DFT results

| crystal | system | method | remark | result |
|---|---|---|---|---|
| BPSG with an atomic ratio B:P:Si = 3:2:14 (modeled as Si28B6P4O75) | reaction P=O + HCl → P(Cl)-OH of one molecule with one P=O bond, for a typical P=O bond of 1.45 Å, d(P–O) = 1.45, 1.57, 1.57, 1.58 Å at the attacked P, doubly bonded O coordinated to 1 P | r2SCAN+rVV10 | barely checked against measurements; the glass is a bond-switching model; probably about 0.2 eV too low, to judge by coupled cluster on molecules | barrier height ΔE‡ relative to the infinitely separated molecule and glass 0.90 eV; activation barrier ΔE‡ referenced to the molecule's most stable precursor state at the bond 1.49 eV |
| amorphous 5:1:6 indium-gallium-zinc oxide | O atom (bonded to 1 In, 1 Ga and 1 Zn; 2.91 Å from the defect) at an O vacancy holding one H (charge -1; as H on metal; the missing O was bonded to 4 Zn; nearest metals Zn at 1.8 Å, Zn at 1.9 Å, Zn at 2.1 Å, Zn at 2.1 Å and Ga at 3.5 Å) | LAK on r2SCAN geometries | such values missed their lab check; a learned potential made the glass; it may ionize in a larger cell; metals trap two of the electrons, and in HSE06 such forms are almost never as stable as charge +1 | nuclear quadrupole coupling constant C_Q of ¹⁷O 5.16 MHz |